Task: estimate the HSE06 result for Mg on Hf's site next to Si on Hf's site in monoclinic HfO2 (P21/c) (charge -1, spin 1/2, about C1 symmetry, nucleus: O with 1 Si at 1.83 Å and 2 Hf at 2.10 to 2.11 Å, 2.47 Å from the atom with the most spin) (remark: this charge is never the stable one).
Answer: integrated p spin density inside the atomic PAW sphere 0.015 electrons